DFT results

Ti3Sn (Pm-3m), Fe substituting for Ti, 1 in 24
functional: r2SCAN+rVV10
remark: doubtful: it includes the strain energy of another functional's geometry
energy of substitution: 0.0 eV

antiperovskite Sc3InN (Pm-3m), Zn dopant on an In site (ZnIn), substituted fraction x = 1/7
functional: r²SCAN
energy of substitution: 0.7 eV

Pt3In2 (P6_3/mmc), Lu dopant on an In site (LuIn) (site 1 of 3), substituted fraction x = 1/16
functional: r²SCAN
energy of substitution: -1.7 eV

Rb2PtTe2 (C2/m), Fe dopant on a Pt site (FePt), substituted fraction x = 1/7
functional: optB88-vdW
remark: doubtful: it includes the strain energy of another functional's geometry
energy of substitution: 1.4 eV

body-centered cubic V, substitutional Ni dopant (Ni_{V}), substituted fraction x = 1/32
functional: BEEF-vdW
remark: doubtful: it includes the strain energy of another functional's geometry
energy of substitution: -0.5 eV

Ca3Sn2O7 (Cmc2_1), S dopant on an O site (SO) (next to 2 Ca and 2 Sn), substituted fraction x = 1/14
functional: GGA-PBEsol
energy of substitution: 3.2 eV

Mg7Sc (Fm-3m), Hf dopant on a Sc site (HfSc), substituted fraction x = 1/8
functional: r²SCAN
energy of substitution: 0.7 eV

TiCr2 (Fd-3m), Nb substituting for Ti, 1 in 8
functional: HSE06
energy of substitution: -0.1 eV

Sn2PtSe6 (C2/m), P dopant on a Se site (PSe) (next to 1 Pt and 2 Sn), substituted fraction x = 1/18
functional: optB88-vdW
remark: doubtful: it includes the strain energy of another functional's geometry
energy of substitution: 1.1 eV

zinc-blende ZnS (F-43m), Si dopant on a Zn site (SiZn), substituted fraction x = 1/16
functional: SevenNet-l3i5 (machine-learned potential)
energy of substitution: 2.2 eV

Ti2C (I4_1/amd), Au dopant on a Ti site (AuTi), substituted fraction x = 1/16
functional: HSE06
energy of substitution: 3.1 eV

elpasolite-type K2LiFeF6 (Fm-3m), O dopant on a F site (OF), substituted fraction x = 1/24
functional: r²SCAN
energy of substitution: 2.9 eV

TaMnGe (P-62m), Zr dopant on a Ta site (ZrTa), substituted fraction x = 1/9
functional: MACE-MPA-0 (machine-learned potential)
energy of substitution: -0.9 eV

PbGaBO4 (Pnma), Si dopant on a Ga site (SiGa), substituted fraction x = 1/4
functional: MACE-MPA-0 (machine-learned potential)
energy of substitution: -1.5 eV

Ga3Al3B2P8 (R3m), N dopant on a P site (NP) (site 1 of 8), substituted fraction x = 1/24
functional: LDA
remark: doubtful: it includes the strain energy of another functional's geometry
energy of substitution: 0.0 eV

AgAlSnSe4 (Imma), Si dopant on an Al site (SiAl), substituted fraction x = 1/4
functional: PET-OMat-S (machine-learned potential)
energy of substitution: 1.6 eV